Calculated properties

Q: What does GGA-PBEsol give for CuMnGaSeS2 in P1 (remark: not the ground state)?
A: The magnetic moment per atom is 0.83 Bohr magnetons per atom.

Q: What does BLYP give for a (11-20)-oriented film of CoNiCu3 (around 7 Å in thickness)?
A: The magnetic moment per atom is 0.37 Bohr magnetons per atom.

Q: What does HISS give for Mn2ZrWO8 in Cmmm (remark: not the ground state)?
A: The magnetic moment per atom is 0.67 Bohr magnetons per atom.

Task: estimate the r²SCAN result for Fe3Ga2Ge4 in Cmcm (remark: doubtful).
Answer: magnetic moment per atom 0.27 Bohr magnetons per atom

Task: estimate the HSE result for the (110) face of Ir4Rh5Ni in P4/mmm (5.7 Å slab).
Answer: magnetic moment per atom 0.35 Bohr magnetons per atom

Q: What does GGA-PBEsol give for a (111)-oriented film of VPd3 (around 11 Å in thickness)?
A: The magnetic moment per atom is 0.24 Bohr magnetons per atom.

Q: What does r2SCAN+rVV10 give for CoAu2AgIn in P3m1?
A: The magnetic moment per atom is 0.40 Bohr magnetons per atom.

Task: estimate the r²SCAN result for the (100) face of LuFe2Si2 in I4/mmm (5.8 Å slab).
Answer: magnetic moment per atom 0.86 Bohr magnetons per atom

Q: What does GGA-PBEsol give for the (100) surface of Co2Al in Cmmm (6.0 Å film)?
A: The magnetic moment per atom is 0.69 Bohr magnetons per atom.

Task: estimate the HSEsol result for a (0001)-oriented film of NbCo3 (around 14 angstroms thick, outermost cobalt swapped out for copper).
Answer: magnetic moment per atom 0.27 Bohr magnetons per atom

Q: What does HSE give for the (110) face of MoGeO4 in I4_1md (4.5 Å slab)?
A: The magnetic moment per atom is 0.00 Bohr magnetons per atom.

Q: What does HSE give for NbMoAl6 in C2/m?
A: The magnetic moment per atom is 0.09 Bohr magnetons per atom.

Q: What does GGA-PBEsol give for the (110) face of Pt4NiAg in P4/mmm (7.8 Å slab)?
A: The magnetic moment per atom is 0.20 Bohr magnetons per atom.

Task: estimate the r²SCAN result for Rh5NiAl4 in P4/mmm.
Answer: magnetic moment per atom 0.18 Bohr magnetons per atom

Q: What does r²SCAN give for the (101) face of LaCr2P2 in I4/mmm (10.7 Å slab)?
A: The magnetic moment per atom is 1.15 Bohr magnetons per atom.

Q: What does HISS give for Mn2Al5Ga in Cmmm?
A: The magnetic moment per atom is 0.92 Bohr magnetons per atom.

Q: What does HSE give for a (11-20) film of PdNi (about 8 Å thick)?
A: The magnetic moment per atom is 0.66 Bohr magnetons per atom.

Task: estimate the PBEsol+SOC result for a (001)-oriented film of NdTeCl (around 8 angstroms thick, outermost tellurium swapped out for sulfur).
Answer: magnetic moment per atom 0.99 Bohr magnetons per atom

Q: What does sX-LDA give for LaRuSbO6 in P312?
A: The magnetic moment per atom is 0.22 Bohr magnetons per atom.

Task: estimate the HSE03 result for the (010) face of Fe2Co2Al7 in C2/m (3.7 Å slab).
Answer: magnetic moment per atom 0.77 Bohr magnetons per atom

Q: What does r²SCAN give for the (100) face of ErOs2Si2 in I4/mmm (4.1 Å slab) (remark: doubtful: the cell isn't fully relaxed)?
A: The magnetic moment per atom is 0.79 Bohr magnetons per atom.

Q: What does GGA-PBEsol give for the (001) face of MnAu2Ag6 in C2/m (18.1 Å slab)?
A: The magnetic moment per atom is 0.48 Bohr magnetons per atom.

Task: estimate the r²SCAN result for the (100) face of FePtNi2 in I-4m2 (7.3 Å slab).
Answer: magnetic moment per atom 1.32 Bohr magnetons per atom

Task: estimate the GGA-PBEsol result for the (100) surface of CrFe2Rh in I4/mmm (3.6 Å film).
Answer: magnetic moment per atom 1.41 Bohr magnetons per atom